| formula | space group | case | theory | result |
|---|---|---|---|---|
| PdRu3Hf8 | P4/mmm | - | PET-OMat-S (machine-learned potential) | isotropic shear modulus μ (Hill approximation) 60.64 GPa; Young's modulus (Voigt–Reuss–Hill average) 159.5 GPa; single-crystal elastic constant C11 263.2 GPa; single-crystal elastic constant C12 83.06 GPa; single-crystal elastic constant C13 105.4 GPa; single-crystal elastic constant C33 190.6 GPa |
| AgCu3V6 | Amm2 | ε_biax = +2% in the (100) plane, all other strains zero | r²SCAN | electronic density of states near the Fermi level (within about 0.2 eV) 0.800 states/eV per atom; elastic strain energy 12.10 meV per atom; mean in-plane stress σ_∥ (positive = tensile) 7.188 GPa |